Calculated properties

HSE06 ΔSCF on r2SCAN+rVV10 geometries predicts that a surface N atom (bonded to 3 Al, and to Hf of the adsorbate; 0.2 Å above the adsorbate-free surface's top heavy atom) beside the adsorbed product of the step Hf(NMe2)4 → Hf(NMe2)3* + NMe2* on bare AlN(10-10) (coverage 1.08 per nm²) (remark: its lab check passed, but had no case like this; the product may have lower forms) has a core-level N 1s binding energy (from the vacuum level of the adsorbate-free surface, calibrated to one measured line) of 401.37 eV and a core-level N 1s binding-energy shift (relative to the substrate's own line) of 0.25 eV.
PBEsol ΔSCF on r2SCAN+rVV10 geometries gives an N atom (bonded to 2 C and Zr, and to Hf of the surface) of intact adsorbed ZrCp(NMe2)3 on hydroxylated monoclinic HfO2(-111), with 2.3 terminal OH and 2.3 bridging OH per nm² (coverage 0.76 per nm²) (remark: its lab check passed, but had no case like this) a core-level N 1s binding energy (from the vacuum level of the adsorbate-free surface, calibrated to one measured line) of 403.22 eV.
HSE06 ΔSCF on r2SCAN+rVV10 geometries gives a surface N atom (bonded to H and Si, and to Si of the adsorbate; 1.1 Å below the adsorbate-free surface's top heavy atom) beside intact adsorbed SiCl4 on amorphous Si$_3$N$_4$ (NH$_2$: 4.3 nm⁻², NH: 4.3 nm⁻²) (surface coverage 0.86 nm⁻²) (remark: its lab check passed, but had no case like this; one small patch, and a learned potential made the glass; the surface is metastable, as it has a lower form; a bond of the surface opens) a core-level N 1s binding energy (from the vacuum level of the adsorbate-free surface, calibrated to one measured line) of 401.69 eV and a core-level N 1s binding-energy shift (relative to the substrate's own line) of 0.62 eV.
RPBE ΔSCF on r2SCAN+rVV10 geometries gives an N atom (bonded to 2 C and Ti) of intact adsorbed Ti(NMe2)4 on adsorbate-free Ru(0001) (surface coverage 0.99 nm⁻²) (remark: its lab check passed, but had no case like this; the hole is probably overscreened in this small cell; a charge-transfer final state, so the main line may lie higher) a core-level N 1s binding energy (from the Fermi level, calibrated to one measured line) of 397.75 eV.
r2SCAN ΔSCF on r2SCAN+rVV10 geometries gives an N atom (in Br2H2HfN; bonded to 2 H and Hf; accepting an H bond from O) of the adsorbed product of the step O-HfBr3* + NH3 → O-HfBr2(NH2)* + HBr (earlier: HfBr4 binds at O-H and loses Br as HBr) on α-cristobalite SiO2(101) with 4.9 single silanols per nm² (coverage 0.61 per nm²) (remark: its lab check passed, but had no case like this; the product may have lower forms) a core-level N 1s binding energy (from the vacuum level of the adsorbate-free surface, calibrated to one measured line) of 403.89 eV.
PBEsol ΔSCF on r2SCAN geometries gives an N atom (bonded to 1 Al at 2.06 Å and 4 Ti at 2.08 to 2.16 Å; bonded to the added Al; in the electrode's outer plane) at Al on Ti's site (0.3 Å outside the electrode's outer plane) in a stack of TiN(001)/amorphous HfO$_2$/TiN(001) (remark: atoms' shifts narrowly missed their lab check; one small model of the interface; the stack has a lower, rebuilt form) a core-level N 1s binding energy (from the Fermi level, calibrated to one measured line) of 396.70 eV, a core-level N 1s binding-energy shift (relative to the mean line inside the electrode without the defect) of -0.66 eV, an initial-state part of the N 1s shift (relative to the mean line inside the electrode without the defect) of -0.62 eV and a final-state (screening) part of the N 1s shift (relative to the mean line inside the electrode without the defect) of -0.04 eV.
PBEsol ΔSCF on r2SCAN+rVV10 geometries predicts that an N atom (bonded to O, and to Ir of the surface) of intact adsorbed NO on (2×2) phase of fcc-site O on Ir(111) at 1/4 ML coverage (surface coverage 0.98 nm⁻²) has a core-level N 1s binding energy (from the Fermi level, calibrated to one measured line) of 400.85 eV.
r2SCAN ΔSCF on r2SCAN+rVV10 geometries gives an N atom (bonded to 2 C and Si, and to Ti of the surface) of intact adsorbed SiMe3(NMe2) on clean C54-TiSi$_2$(001) slab (surface coverage 0.64 nm⁻²) (remark: its lab check passed, but had no case like this; the thin slab distorts; the surface is metastable, as it has a lower form; a bond of the surface opens) a core-level N 1s binding energy (from the Fermi level, calibrated to one measured line) of 399.90 eV.
PBEsol ΔSCF on r2SCAN+rVV10 geometries predicts that an N atom (bonded to 2 C and Si, and to Si of the surface) of intact adsorbed SiH3(NMe2) on pristine p(2×2)-reconstructed Si(100) with buckled dimers (surface coverage 0.85 nm⁻²) (remark: its lab check passed, but had no case like this; at best metastable, as a reacted form is lower) has a core-level N 1s binding energy (from the vacuum level of the adsorbate-free surface, calibrated to one measured line) of 405.17 eV.
r2SCAN ΔSCF on r2SCAN+rVV10 geometries gives an N atom (bonded to 2 C and Si) of intact adsorbed SiH3(NiPr2) on adsorbate-free Cu(111) (surface coverage 1.14 nm⁻²) (remark: its lab check passed, but had no case like this; at best metastable, as a reacted form is lower) a core-level N 1s binding energy (from the Fermi level, calibrated to one measured line) of 398.08 eV.
r2SCAN ΔSCF on r2SCAN+rVV10 geometries gives an N atom (in C8H25MoN4; bonded to H, 2 C and Mo; donating an H bond to O) of reacted Mo(NMe2)4 (turned into C8H25MoN4 (with H from the slab, on O)) on amorphous Al2O3 with 7.2 OH per nm² (coverage 0.90 per nm²) (remark: its lab check passed, but had no case like this; one small patch, and a learned potential made the glass; the surface is metastable, as it has a lower form; other products may be lower) a core-level N 1s binding energy (from the vacuum level of the adsorbate-free surface, calibrated to one measured line) of 404.92 eV.
r2SCAN ΔSCF on r2SCAN+rVV10 geometries predicts that an N atom (bonded to 2 C and Hf, and to Al of the surface; one of 2 alike) of intact adsorbed Hf(NMe2)4 on adsorbate-free Al(111) (surface coverage 0.91 nm⁻²) (remark: its lab check passed, but had no case like this) has a core-level N 1s binding energy (from the Fermi level, calibrated to one measured line) of 398.75 eV.